ZnInGaO4 [R3m], aluminum dopant on a zinc site, ordered model, charge +1, no free-carrier scattering, 1e20 defects/cm³, 300 K, relaxation-time approximation; r2SCAN + T-matrix and Boltzmann transport (remark: this method missed its lab check on dopants that give free carriers; the defect's scattering is probably a little low; the real, disordered material conducts heat much less well); cutoff phonon mean free path for 50% accumulation of κ_lat 190 nm